Calculated properties

HISS gives neutral hydrogen at an interstitial site (H(i)) in Pd2InF8 (space group C2/m, No. 12) (33-atom supercell) (remark: doubtful: the average over energy may be far from the value at the Fermi level itself, and can even change the other way) a density of states within about 0.4 eV of the Fermi level of 0.103 states/eV per atom.

HSE06 gives Rh4Al (space group I4/m, No. 87) a density of states within about 0.4 eV of the Fermi level of 0.589 states/eV per atom, a shear modulus (Hill average) of 117.3 GPa, a Young's modulus (Hill average) of 304.5 GPa, an elastic constant C11 of 366.9 GPa, an elastic constant C12 of 199.5 GPa and an elastic constant C13 of 193.2 GPa.